DFT results

Calculations on hexagonal Co6SiGe2 in P-62m with WC yield a net spin moment of 0.6 μB/atom.